Computed values

With DFT (r2SCAN), we obtain for Na3Y3Se5S (#8) (at 4 GPa) an εs of 12. With DFT (PBEsol), we obtain for half-Heusler TiNiGe an εs of 28. Calculations on Zn2HfSnO6 (#146) (at 8 GPa) with DFT (PBEsol) yield an εs of 19. With DFT (PBEsol), we obtain for Rb2PdC2 (P-3m1) (on the lattice of K2PdC2) an εs of 10. Calculations on cotunnite-type SrH2 (#62) with DFT (PBEsol) yield an εs of 10. With DFT (r2SCAN), we obtain for InScN2 (#156) an εs of 13. Calculations on HfZrO4 (Cmmm) (-0.8% uniaxial strain along [001]) with DFT (PBEsol) yield an εs of 30. As measured, Hf0.5Zr0.5O2 (alloy, Pca21) has a static permittivity of 33.66 (at 100 kHz, 12 nm ALD ferroelectric film between TiN electrodes, annealed at 500 °C, from butterfly-shaped voltage sweep, capacitance-voltage). Calculations on LiNCO (#160) with DFT (PBEsol) yield an εs of 8. Calculations on willemite-II Si3N4 (I-43d) (at 10 GPa) with DFT (PBE) yield an εs of 9. Experiment gives Si3N4 (amorphous) at ambient pressure a static permittivity of 7.5 (298 K). Calculations on ScTaCl8 (P2) (-1% biaxial strain in the (001) plane) with PBE+D3(BJ) yield an εs of 7. With DFT (PBEsol), we obtain for NaCl-type LiH an εs of 14. When it is measured, the static permittivity is 13.2 (298 K, 6Li isotope). With DFT (PBEsol), we obtain for alpha-quartz SiO2 (P3121) an εs of 5. In experiments on SiO2 (P3121), the static permittivity is 4.5 (quartz, at 1.8 GHz). With DFT-LDA, we obtain for SnSi3C4 (#215) an εs of 11. With DFT (PBE), we obtain for Li6TeO6 (#148) an εs of 9. Calculations on rock-salt SrS (Fm-3m) with DFT (PBE) yield an εs of 12. Experimentally, it has a static permittivity of 9.4. With DFT (PBEsol), we obtain for SrMgSe2 (#166) (-2.25% biaxial strain in the (0001) plane, other dimensions held) an εs of 13. With DFT-LDA, we obtain for ferroelectric orthorhombic HfO2 an εs of 20. Measurements on HfO2 (orthorhombic ferroelectric, Pca21) find a static permittivity of 30 (approximate value, polycrystalline film). Calculations on 2H-WSe2 (P63/mmc) (-3% biaxial strain in the (0001) plane) with PBE+D3(BJ) yield an εs of 13. When unstrained WSe2 (P63/mmc) is measured, the static permittivity is 16 (in the basal plane). With DFT (r2SCAN), we obtain for rocksalt MgSe (#225) (+1.5% uniaxial strain along [110]) an εs of 18. Calculations on ZrSSe (#12) (on the lattice of SnSSe) with PBE+D3(BJ) (remark: doubtful) yield an εs of 42. With DFT (PBEsol), we obtain for TiO2 (#180) an εs of 8. Experiment gives TiO2 (tetragonal) a static permittivity of 100 (at 1 MHz). With DFT (PBE), we obtain for Al2O3 (#58) (at 8 GPa) an εs of 10. Experimentally, Al2O3 (phase not stated) at ambient pressure has a static permittivity of 9.4 (ceramic, 293 K). Calculations on wurtzite AlP with DFT (PBE) yield an εs of 11. Experimentally, AlP (zincblende, F-43m) has a static permittivity of 9.8. Calculations on Ba2CuO2Cl (#166) (+2% biaxial strain in the (0001) plane, other dimensions held) with DFT (PBEsol) yield an εs of 10.